{"formula": "PrGdCl3", "sg": "C2/m", "xc": "r²SCAN+rVV10", "net moment without the 4f moments of Pr [μB per formula unit]": 0.00}